Within HSE06@PBE, NaLiNb2O6 in R3 (+1.5% biaxial strain in the (11-20) plane) is found to have a theoretical E_g of 5.96 eV.